Computed values

At the SevenNet-0+D3(BJ) (machine-learned potential) level, NaAuF6 (R-3) shows a C11 of 9.64 GPa, a C12 of 25.46 GPa, a C13 of 20.35 GPa, a C33 of 38.96 GPa and a C44 of -14.05 GPa.
According to PBEsol, AuCu2Zn (P4/mmm) has a lowest zone-center optical phonon frequency (negative if imaginary) of 106.8 cm-1.
At the AM05 level, Ga₂AlSb₃ (No. 8) (remark: doubtful: it includes the strain energy of another functional's geometry) shows a heat of formation of -0.11 eV per atom.
According to PET-OMat-S (machine-learned potential), Cd₆SeTe₅ (No. 156) has an average lattice thermal conductivity at 300 K of 3.214 W/(m K), a basal-plane (⊥ c) lattice thermal conductivity at T = 300 K of 3.204 W/(m K), a c-axis lattice thermal conductivity at 300 K of 3.235 W/(m K) and an isotopically pure lattice thermal conductivity κ_pure at 300 K, averaged over x, y and z of 3.252 W/(m K).
At the HSE06 level, InGa₄P₅ (No. 160) (+1% [0001] uniaxial strain) shows a theoretical VBM–CBM gap of 1.97 eV.
According to PET-MAD-S 1.6 (machine-learned potential), LaRuIn₅ (No. 123) has a lowest zone-center optical phonon frequency (negative if imaginary) of 60.22 cm-1.
According to r²SCAN+SOC, B19 TiAu (under biaxial strain of +1% in the (001) plane) has a net magnetic moment μ of 0.58 Bohr magnetons per atom.
At the r2SCAN level, LaNbO₄ (No. 36) shows a heat of formation of -3.39 eV per atom.